According to B3PW91, SnPb$_3$S$_2$Se$_2$ [Cm, no. 8] (remark: doubtful: it includes the strain energy of another functional's geometry) has an enthalpy of mixing ΔH$_{mix}$ from the C2/m end members Pb$_2$SSe and Sn$_2$SSe of 0.761 meV/atom.